HSE06 hybrid DFT run on Mg2CdHgTe4 (I-4), -3% biaxial strain in the (001) plane finished: a = 6.306 Å, cell parameter along the c axis = 13.55 Å, mass per unit volume = 5.375 g/cm3, nearest-neighbor distance averaged over all atoms = 2.786 Å, minimum distance from Mg to its nearest neighbors = 2.773 Å, longest Mg bond length in the first coordination shell = 2.774 Å